When Rb2LiTiCl6 (C2/m) is calculated with r2SCAN+U+rVV10, the formation energy is -2.14 eV per atom.

When Na2YMnSe4 (P2/m) is calculated with r2SCAN, the formation energy is -1.46 eV per atom.

When KNa2MnBr6 (P1) is calculated with r2SCAN+U+rVV10, the formation energy is -1.41 eV per atom.

We ran r2SCAN+rVV10 on Ba4Pt2I (R-3m) and found that its formation energy is -1.05 eV per atom.

We ran r2SCAN+U on NaMgCrCl6 (P-31c) and found that its formation energy is -1.81 eV per atom.

We ran r2SCAN+rVV10 on Li3ScBr6 (C2) and found that its formation energy is -1.82 eV per atom.

We ran r2SCAN on PaVO4 (Cmmm) and found that its formation energy is -3.24 eV per atom.

We ran r2SCAN on Ca3Cu2Al2 (Pbcm) and found that its formation energy is -0.24 eV per atom.

We ran r2SCAN on Mn2RuZnN (P4/mmm) and found that its formation energy is -0.29 eV per atom.

When Ti2Ag3 (P4/nmm) is calculated with r2SCAN, the formation energy is 0.02 eV per atom.

When ScRhGa (Pnma) is calculated with r2SCAN, the formation energy is -0.92 eV per atom.

We ran r2SCAN on CaAu11Al (C2/m) and found that its formation energy is -0.28 eV per atom.

When CaZnF4 (P2_1/c) is calculated with r2SCAN, the formation energy is -3.38 eV per atom.

We ran r2SCAN on TiAu4 (I4/m) and found that its formation energy is -0.31 eV per atom.

We ran r2SCAN+rVV10 on C12H15NO6 (P2_1) and found that its formation energy is -0.31 eV per atom.

When BaB2H6 (R3m) is calculated with r2SCAN+rVV10, the formation energy is -0.45 eV per atom.

We ran r2SCAN+U+rVV10 on KPbMnBr6 (P-31c) and found that its formation energy is -1.15 eV per atom.

When Ni3Cu4Zn2 (C2/m) is calculated with r2SCAN, the formation energy is -0.07 eV per atom.

When Ba4MgSbO8 (Cmmm) is calculated with r2SCAN, the formation energy is -2.59 eV per atom.

When K6BiF12 (R-3) is calculated with r2SCAN, the formation energy is -2.50 eV per atom.

When Hg3CdCl8 (R-3m) is calculated with r2SCAN+rVV10, the formation energy is -0.97 eV per atom.

We ran r2SCAN on Ba3CaCuSi6O17 (Ama2) and found that its formation energy is -3.03 eV per atom.

When NiZnGa (P4_2/mmc) is calculated with r2SCAN, the formation energy is -0.29 eV per atom.

When PdPt2Te4 (C2/m) is calculated with r2SCAN, the formation energy is -0.34 eV per atom.